| Formula | System | Functional | Remark | Infrared intensity (per cell, field normal to the surface) [km/mol] |
|---|---|---|---|---|
| bare α-quartz SiO2(0001), closed by siloxane bridges | band of the antisymmetric C-H stretch of CH2 bonded to C and N (the higher in wavenumber of 2 such; one mode per cell) at the reacting site after the step Hf(NEtMe)4 → Hf(NEtMe)3* + NEtMe*, simulation cell of 1.4 nm² | r²SCAN+rVV10 | not checked against measurements; the product may have lower forms | 1.9 |
| otherwise H-covered Si(001)-2×1 | band of the symmetric Si-H stretch of SiH3 bonded to Ge (one mode per cell) at the reacting site after the step Si2H6(g) → SiH3* + SiH3* (at the two atoms of one dimer (bare Si and bare Ge)), 2.4 nm² cell | r²SCAN+rVV10 | not checked against measurements; this method's intensities are noisy on Si and Ge, and weak ones by twofold or more; the product may have lower forms | 19 |